| formula | case | theory | remark | IR intensity per cell with the field normal to the surface [km/mol] |
|---|---|---|---|---|
| alpha-cristobalite SiO2 (101) surface carrying 4.9 × 10¹⁴ single silanols/cm² | band of the C-C stretch of CH bonded to two C and Hf (the lower in wavenumber of 2 such; one mode per cell) at the reacting site before the step O-Hf(C5H5)(OH)2* + H2O → O-Hf(OH)3* + CpH (earlier: HfCp(NMe2)3 binds at O-H and loses NMe2 as HNMe2, then H2O replaces the grafted group's NMe2 with OH, releasing HNMe2 (twice)), supercell cross-section 1.6 nm² | DFT (PBEsol) | not checked against measurements | 0.6 |